{"formula": "(0001) face of beta-Si3N4 bearing 6.0 NH2 and 6.0 NH species per square nanometre", "case": "C atom (in C4H13N2Si; bonded to 3 H and N; one of 4 alike) of the adsorbed product of the step N-H* + SiH(NMe2)3 → N-SiH(NMe2)2* + HNMe2, θ = 0.67 nm⁻²", "xc": "PBEsol ΔSCF on r²SCAN+rVV10 geometries", "remark": "its lab check passed, but had no case like this; the product may have lower forms", "C 1s core-electron binding energy (CEBE) from the adsorbate-free substrate's vacuum level on a scale anchored to one measured line [eV]": 290.19}
{"formula": "clean (010)-oriented NiSi surface (Pnma convention, b shorter than a and c)", "case": "C atom (in C10H10Ru; bonded to 2 C and Ru, and to Si of the surface) of reacted RuCp2 (rearranged), θ = 0.89 nm⁻²", "xc": "RPBE ΔSCF on r²SCAN+rVV10 geometries", "remark": "its lab check passed, but had no case like this; the thin slab distorts; the surface is metastable, as it has a lower form; other products may be lower", "C 1s binding energy (referenced to the Fermi level, calibrated to one measured line) [eV]": 284.51}
{"formula": "clean Cu(111)", "case": "C atom (bonded to O and 2 C, and to Cu of the surface; C-O 1.44 Å, C-C 1.47 to 1.52 Å, C-surface Cu 2.05 Å) of intact adsorbed hexafluoroacetylacetone (enol), θ = 1.14 nm⁻²", "xc": "r²SCAN ΔSCF on r²SCAN+rVV10 geometries", "remark": "its lab check passed, but had no case like this", "C 1s binding energy (referenced to the Fermi level, calibrated to one measured line) [eV]": 285.33}
{"formula": "clean Ru(0001)", "case": "C atom (in C9H15Pt; bonded to 3 C and Pt) of the adsorbed product of the step Pt(MeCp)Me3 → C9H15Pt* + H* (Pt(MeCp)Me3 dissociates at a C-H bond of the ring's methyl), θ = 0.99 nm⁻²", "xc": "PBEsol ΔSCF on r²SCAN+rVV10 geometries", "remark": "its lab check passed, but had no case like this; the product may have lower forms", "C 1s binding energy (referenced to the Fermi level, calibrated to one measured line) [eV]": 285.50}
{"formula": "a-SiO2 with OH coverage of 4.1 nm⁻²", "case": "C atom (in a molecule with no bond to the surface; bonded to 3 H and C) of intact adsorbed BuOH, θ = 0.69 nm⁻²", "xc": "PBEsol ΔSCF on r²SCAN+rVV10 geometries", "remark": "its lab check passed, but had no case like this; one small patch, and a learned potential made the glass; the surface is metastable, as it has a lower form", "C 1s core-electron binding energy (CEBE) from the adsorbate-free substrate's vacuum level on a scale anchored to one measured line [eV]": 289.40}
{"formula": "Mo(110) with half a monolayer of O adsorbed at three-fold hollows in a (2×1) pattern", "case": "C atom (in C5O5W; bonded to O and W; one of 5 alike) of reacted W(CO)6 (split into C5O5W (on Mo and O) and CO (on Mo)), θ = 0.89 nm⁻²", "xc": "PBEsol ΔSCF on r²SCAN+rVV10 geometries", "remark": "its lab check passed, but had no case like this; other products may be lower", "C 1s binding energy (referenced to the Fermi level, calibrated to one measured line) [eV]": 286.15}
{"formula": "gaseous tert-butylhydrazine (tBuNHNH2)", "case": "C atom (bonded to 3 H and C; one of 3 alike), isolated gas-phase molecule", "xc": "r²SCAN ΔSCF on r²SCAN+rVV10 geometries", "carbon 1s ionisation energy referred to the vacuum level and calibrated against one measured line [eV]": 290.21, "carbon 1s core-electron binding energy shift (ΔCEBE) from C bonded to 4 H in gaseous CH4 [eV]": -0.63, "initial-state term of ΔEB(C 1s) relative to C attached to 4 H in CH4 gas [eV]": 0.10, "final-state contribution to the C 1s core-level shift relative to C bonded to 4 H in gas-phase CH4 [eV]": -0.73}
{"formula": "bare MgO(100)", "case": "C atom (bonded to 3 H and Ga; one of 3 alike) of intact adsorbed GaMe3, coverage 0.71 per nm²", "xc": "r²SCAN ΔSCF on r²SCAN+rVV10 geometries", "remark": "its lab check passed, but had no case like this", "C 1s core-electron binding energy (CEBE) from the adsorbate-free substrate's vacuum level on a scale anchored to one measured line [eV]": 288.08}
{"formula": "orthorhombic Hf0.5Zr0.5O2 between TiN(111) electrodes with 5.6 more O per nm²", "case": "added C atom (bonded to 3 Ti at 2.08 to 2.21 Å and 2 Hf at 2.12 to 2.24 Å; 1.4 Å outside the electrode's outer plane that the polarization points towards) at interstitial C (1.4 Å outside the electrode's outer plane that the polarization points towards) in a stack", "xc": "PBEsol ΔSCF on r²SCAN geometries", "remark": "atoms' shifts narrowly missed their lab check; one small model of the interface; the oxide has a head-to-head domain wall; includes a wider rearrangement of the stack; the oxide's binding energies are probably too high", "C 1s binding energy relative to the Fermi level, calibrated to one measured line [eV]": 282.45}
{"formula": "(100)-oriented Si0.5Ge0.5 in the 2×1 dimer reconstruction with one chemisorbed H at every dimer atom", "case": "C atom (in C2H5; bonded to 2 H and C, and to Si of the surface) of reacted AlEt3 (split into C4H10Al (on Ge) and C2H5 (on Si)), θ = 0.82 nm⁻²", "xc": "PBEsol ΔSCF on r²SCAN+rVV10 geometries", "remark": "its lab check passed, but had no case like this; one random arrangement of the alloy; other products may be lower", "C 1s core-electron binding energy (CEBE) from the adsorbate-free substrate's vacuum level on a scale anchored to one measured line [eV]": 289.47}
{"formula": "fluorinated (-111) face of monoclinic-phase HfO2 carrying 18.3 fluorine atoms per square nanometer", "case": "C atom (bonded to 2 O and C) of intact adsorbed acetic acid, θ = 0.76 nm⁻²", "xc": "HSE06 ΔSCF on r²SCAN+rVV10 geometries", "remark": "its lab check passed, but had no case like this; the surface is metastable, as it has a lower form; a bond of the surface opens; less sure, as electrons probably drifted into a level that the hole pulls down", "C 1s core-electron binding energy (CEBE) from the adsorbate-free substrate's vacuum level on a scale anchored to one measured line [eV]": 296.69}
{"formula": "gaseous methoxo(methyl)bis(methylcyclopentadienyl)hafnium (Hf(MeCp)2Me(OMe))", "case": "C atom (bonded to H, 2 C and Hf; C-C 1.41 to 1.42 Å, C-Hf 2.53 Å; one of 4 alike), isolated gas-phase molecule", "xc": "PBEsol ΔSCF on r²SCAN+rVV10 geometries", "remark": "its lab check passed, but lacked some of these elements", "carbon 1s ionisation energy referred to the vacuum level and calibrated against one measured line [eV]": 289.88, "carbon 1s core-electron binding energy shift (ΔCEBE) from C bonded to 4 H in gaseous CH4 [eV]": -0.96}